DFT results

Task: estimate the r2SCAN result for Fe3 Mn3 Ni2 Zr4 (space group Amm2, #38).
Answer: bulk modulus 126 GPa

Task: estimate the HSE06 result for MgZnBe3Se3S2 (space group Cmc21) (carriers: holes).
Answer: hole mass in HSE06, in the lightest direction 0.26 mₑ, assured density-of-states mass of the holes in HSE06 1.21 mₑ, complexity factor of the holes in HSE06 2.6, assured complexity factor of the holes in HSE06 2.6 and least vertical distance from the holes' band to the next, near its edge, in HSE06 0.41 eV

Q: What does PBEsol give for the Ge2 La3 (11-26) surface (space group R-3, #148)?
A: The work function is 2.91 eV.

Q: What does r2SCAN+rVV10 give for Ba2 Pd1 (space group P-3m1, #164)?
A: The net moment is 0.00 μB/atom.

Q: What does r2SCAN+rVV10 give for Gd4Bi2O (space group Pmmn)?
A: The energy of formation is -1.48 eV/atom.

Q: What does HSE06 give for Gd2 Mg3 O12 Si3 (space group I41/acd, #142)?
A: The computed least direct gap is 5.88 eV.

Task: estimate the r2SCAN+rVV10 result for Au6 Pd3 Sn1 (space group Cmmm, #65).
Answer: shear modulus 38 GPa and Young's modulus 105 GPa

Q: What does HSE06 give for Ga1 Na1 Te2 (space group I4/mcm, #140)?
A: The computed band gap is 0.86 eV.

Task: estimate the r2SCAN result for the strontium monoaluminate (011) surface (space group Pnma, #62).
Answer: surface energy 1.25 J/m2

Task: estimate the HSE06 result for Gd1 Nb1 O28 Sn2 V8 (space group P-1, #2).
Answer: computed least direct gap 3.86 eV

Task: estimate the HSE06 result for Ba1 Hf1 Te2 (space group P63/mmc, #194).
Answer: computed band gap 0.00 eV

Q: What does r2SCAN give for Si1 Ta3 (space group Pnma, #62)?
A: The computed band gap is 0.00 eV.
In experiments on Si1 Ta3 (A15, Pm-3n), the band gap is 0 eV (a metal, no gap).

Q: What does G0W0@r2SCAN give for Al1 F7 Ga2 (space group Cmcm, #63)?
A: The computed band gap by G0W0 is 6.94 eV.

Q: What does r2SCAN give for Ir5 Mn1 (space group P2/m, #10)?
A: The computed band gap is 0.00 eV.

Task: estimate the RPBE result for the Au9 N10 Pd1 Ta12 (010) surface (space group Pmm2, #25) (remark: on the PdAu side of (010), next to Pd).
Answer: barrier to splitting gaseous H2O in RPBE 1.39 eV and transition-state energy for splitting H2O in RPBE 1.39 eV

Q: What does the study of doping limits (r2SCAN, against HSE06's band edges) give for In1 Na2 S4 Sc1 (space group R-3m, #166)?
A: The p-type doping limit above the valence-band top is 0.35 eV, the n-type doping limit below the conduction-band bottom is 0.32 eV and the higher doping limit is 0.35 eV.

Q: What does r2SCAN give for the Hf1 Ti2 (11-20) surface (space group P6/mmm, #191)?
A: The surface energy is 2.09 J/m2.

Q: What does HSE06 give for Ag2 Ge1 Hg1 Se1 Te3 (space group Cm, #8)?
A: The computed band gap is 0.52 eV.

Q: What does RPBE give for the (010) surface of Pr7In3O2 (space group Cmmm)?
A: The adsorption energy of N by RPBE is -0.16 eV.

Task: estimate the r2SCAN result for Li1 Mn1 Te2 (space group I-42d, #122).
Answer: density 4.32 g/cm³, cohesive energy 2.95 eV/atom and states at Fermi level 0.404 per eV per atom

Task: estimate the r2SCAN result for Al1 N8 Zr6 (space group Fm-3m, #225).
Answer: density 6.24 g/cm³, energy above competing phases 61 meV/atom, cohesive energy 6.85 eV/atom and states at Fermi level 0.13 per eV per atom

Task: estimate the r2SCAN+U result for Hf1 La2 Ni1 O6 (space group P21/c, #14).
Answer: largest atomic moment 1.71 μB, magnetisation 0.00 T and lead of parallel spins over the best other order -3 meV per magnetic atom

Task: estimate the r2SCAN result for the (0001) surface of MoSi2N4 (space group P63/mmc).
Answer: surface energy 0.05 J/m2

Q: What does r2SCAN give for Au3 Ni1 Pb4 Y4 (space group P-43m, #215)?
A: The volume is 25.3 Å³/atom.